Computed values

PBEsol on r²SCAN+rVV10 geometries gives a free-standing (011) film of 8 cation layers cut from polar orthorhombic (Pca21) HfO2 (polar axis c, with 3 HF taken up on each face per 37 Å² cell) (remark: not checked against measurements) a bulk energy difference ΔE, parent phase minus monoclinic (P21/c) phase of 60.0 meV per cation.
PBEsol on r²SCAN+rVV10 geometries predicts that a slab model of the tetragonal ZrO<sub>2</sub> (110) surface (P42/nmc, free-standing, 4 cation layers) (3.6 x 3.6 x 5.2 Å reference cell for hkl, uncovered surfaces, symmetry kept fixed) (remark: not checked against measurements) has a bulk energy difference ΔE, parent phase minus monoclinic (P21/c) phase of 78.7 meV per cation.